formula	symmetry	system	theory	remark	result
α-cristobalite SiO2(101) with 4.9 single silanols per nm²	-	band of the O-H stretch of OH bonded to Hf and Sn (one mode per cell) at the reacting site after the step Sn-O-H* + HfCl4 → Sn-O-HfCl3* + HCl (earlier: SnCl4 binds at O-H and loses Cl as HCl, then H2O replaces the grafted group's Cl with OH, releasing HCl (three times)), 1.6 nm² cell	PBEsol	such values missed their lab check in r2SCAN+rVV10; the product may have lower forms	wave number (harmonic) 3674 cm-1
(1̄11)-oriented monoclinic HfO₂ with a bare surface	-	band of the rock of CH3 bonded to Si (mixed with the antisymmetric Si-C stretch of CH3 bonded to Si; the 2nd highest in wavenumber of 3 such; 2 modes per cell) at the reacting site after the step SiMe3Cl → SiMe3* + Cl*, 1.3 nm² cell	r2SCAN+rVV10	such values missed their lab check in r2SCAN+rVV10; the product may have lower forms	harmonic vibrational frequency (intensity-weighted average) 753 cm-1; harmonic wavenumber ν̃ of the deuterated analogue (D instead of H) 620 cm-1
cubic Y₂O₃	Ia3̄, #206	N–vacancy complex (N_O–Va_Y), charge +2, C1 symmetry, local vibrational mode: the 3rd highest of 3	r²SCAN	its lab check passed, but had no case like this	wave number within the harmonic approximation 807 cm-1; harmonic vibrational frequency with the defect's ¹⁴N replaced by ¹⁵N 802 cm-1
cubic BAs	-	C–H complex (C_As–Hᵢ), charge 0, C3v symmetry, local vibrational mode: the 3rd highest of 9, shared by the defect's H and C, 2-fold degenerate	r²SCAN	-	wave number within the harmonic approximation 791 cm-1; ω_harm (64-site cell, 1 k-point) 807 cm-1; harmonic LVM frequency (defect carbon as ¹³C instead of ¹²C) 781 cm-1
Ru(0001) with no preadsorbed species	-	band of the symmetric Ru-Si stretch of Si bonded to three Ru (one mode per cell) at the reacting site after the step SiH2* → SiH* + H* (earlier: SiH4 dissociates at its bond to H, then the fragment gives H to the face), 1.0 nm² cell	PBEsol	such values missed their lab check in r2SCAN+rVV10; one H had left the Si atom beforehand, which the equation doesn't show; the product may have lower forms	wave number (harmonic) 376 cm-1
β-Si3N4(0001) with 6.0 OH and 6.0 NH per nm²	-	band of the antisymmetric deformation of CH3 bonded to Si (6 modes per cell) at the reacting site after the step O-H* + SiMe3(NMe2) → O-SiMe3* + HNMe2, 1.5 nm² cell	PBEsol	such values missed their lab check in r2SCAN+rVV10; the product may have lower forms	harmonic vibrational frequency (intensity-weighted average) 1392 cm-1
wurtzite GaN	P6₃mc, #186	F–F complex (Fᵢ–Fᵢ), charge -1, Cs symmetry, local vibrational mode: the 2nd highest of 4 found about its light atoms, shared by the defect's F and F, in a phonon gap	HSE06 at r2SCAN's lattice	its lab check passed, but had no case like this	wave number within the harmonic approximation 463 cm-1
zinc-blende InP	-	B–H complex (B_In–Hᵢ), charge +1, C3v symmetry, local vibrational mode: the highest of 10, mainly a stretch of P-H	RPBE at r2SCAN's lattice	-	ω_harm (64-site cell, 1 k-point) 2275 cm-1
OH-terminated amorphous InGaZnO₄ (6.9 OH nm⁻²)	-	band of the Ga-O stretch of O bonded to Ga and Hf (mixed with the Hf-O stretch of O bonded to Ga and Hf; one mode per cell) at the reacting site after the step O-H* + HfCl4 → O-HfCl3* + HCl, 1.2 nm² cell	rev-vdW-DF2	such values missed their lab check in r2SCAN+rVV10; one small patch, and a learned potential made the glass; the product may have lower forms	wave number (harmonic) 459 cm-1
hexagonal La₂O₃	P3̄m1, #164	Al–Hf complex (Al_La–Hf_La), charge +1, C1 but nearly Cs symmetry, local vibrational mode: the 3rd highest of 5	RPBE at r2SCAN's lattice	its lab check passed, but had no case like this	wave number within the harmonic approximation 618 cm-1
bare Si(001)-2×1	-	band of the Si-H stretch of SiH bonded to B, two Si and Sn (one mode per cell) at the reacting site after the step BH3(g) → BH2* + H* (at the two atoms of one dimer (bare Si and bare Sn)), 2.4 nm² cell	r2SCAN+rVV10	the product may have lower forms	wave number (harmonic) 2078 cm-1; anharmonicity-corrected wavenumber (Morse model) 1992 cm-1; harmonic wavenumber ν̃ of the deuterated analogue (D instead of H) 1494 cm-1
hydroxylated (0001) surface of α-Al₂O₃ at a bridging OH coverage of 15.3 nm⁻²	-	band of the bend of CH bonded to two C and Ru (mixed with the bend of OH bonded to two Al; the 5th highest in wavenumber of 5 such; 5 modes per cell) at the reacting site after the step O-H* + Ru(EtCp)2 → O-Ru(EtCp)* + EtCpH, 1.4 nm² cell	r2SCAN+rVV10	such values missed their lab check in r2SCAN+rVV10; the product may have lower forms	harmonic vibrational frequency (intensity-weighted average) 810 cm-1
cubic Sc₂O₃	Ia3̄, #206	vacancy–H complex (Va_Sc–Hᵢ), charge 0, C1 symmetry, local vibrational mode: the 2nd highest of 4, a bend or wag of H across its bond to O	PBEsol at r2SCAN's lattice	-	wave number within the harmonic approximation 912 cm-1
4H-SiC	P63mc	Mg on Si's site next to S on C's site, 4H polytype, charge +1, C3v symmetry, local vibrational mode: the highest of 2, mostly of atoms other than the defect's Mg, 2-fold degenerate, in a phonon gap	r²SCAN	its lab check passed, but had no case like this; a nearby empty level may soften the modes too much	wave number within the harmonic approximation 697 cm-1
Mo(110) with no preadsorbed species	-	band of the antisymmetric Mo-C stretch of C bonded to three Mo and O (mixed with the skeletal bend at C bonded to three Mo and O; one mode per cell) at the reacting site after the step CoCp(CO)2 → Co(C5H5)(CO)* + CO*, 1.1 nm² cell	PBEsol	such values missed their lab check in r2SCAN+rVV10; the product may have lower forms	wave number (harmonic) 322 cm-1
zinc-blende ZnS	-	Al–vacancy complex (Al_Zn–Va_Zn), charge -1, Cs symmetry, local vibrational mode: the 3rd highest of 5 found about its light atoms	PBEsol at r2SCAN's lattice	the defect has a further local mode, which wasn't calculated	ω_harm (64-site cell, 1 k-point) 399 cm-1
Ir(111) with no preadsorbed species	-	band of the antisymmetric Si-C stretch of CH3 bonded to Si (mixed with the rock of CH3 bonded to Si; 2 modes per cell) at the reacting site before the step SiMe3* → SiMe2* + Me* (earlier: SiMe3(NMe2) dissociates at its bond to NMe2), 1.0 nm² cell	r2SCAN+rVV10	such values missed their lab check in r2SCAN+rVV10	harmonic vibrational frequency (intensity-weighted average) 662 cm-1; harmonic wavenumber ν̃ of the deuterated analogue (D instead of H) 526 cm-1
wurtzite AlN	P6₃mc, #186	C–vacancy complex (C_N–Va_N), charge +1, Cs symmetry, local vibrational mode: the only one, mainly a stretch of Al-C	HSE06 at r2SCAN's lattice	may lie within the host's longitudinal optical band	wave number within the harmonic approximation 922 cm-1
Ga₂O₃(010) (β phase, clean surface)	-	band of the Si-O stretch of O bonded to two Ga and Si (one mode per cell) at the reacting site after the step SiMe3(NMe2) → SiMe3* + NMe2*, 1.4 nm² cell	r2SCAN+rVV10	such values missed their lab check in r2SCAN+rVV10; the product may have lower forms	wave number (harmonic) 783 cm-1